Al₈P₇As in Pm, monoclinic, neutral hydrogen at an interstitial site (Hᵢ), 32-atom supercell, referenced to the pure elements | LDA (remark: doubtful: it includes the strain energy of another functional's geometry) | formation energy 1.56 eV
Al₂AuMg₈ in Immm, orthorhombic, neutral hydrogen at an interstitial site (Hᵢ), 44-atom supercell | r2SCAN | largest shift of a host atom 1.431 Å
IrTi₂Si₂ (100) surface in P4/mbm, tetragonal, 6.1 Å thick film | HSE06 | work function 4.36 eV
AgBi2S3Cl in P21/m | PBEsol+D3(BJ) (remark: doubtful: it includes the strain energy of another functional's geometry) | formation energy -0.56 eV/atom
Ga₄BAs₄Sb (112̄0) surface in R3m, rhombohedral, 5.9 Å thick film | BEEF-vdW (remark: doubtful: it includes the strain energy of another functional's geometry) | surface energy 0.40 J/m2
InRh₇ in Fm3̄m, cubic | r2SCAN | lattice constant a 7.713 Å
La2AgAl7 in P-4m2, neutral Al interstitial, 30-atom cell | r2SCAN | density of states within about 0.4 eV of the Fermi level 0.413 states/eV per atom
magnesium iodide in P3m1, trigonal, selenium atom occupying an iodine lattice site (Se_I) (site 3 of 6), sublattice concentration 1/24 | HSE06+D3(BJ) (remark: doubtful: it includes the strain energy of another functional's geometry) | substitution energy 2.14 eV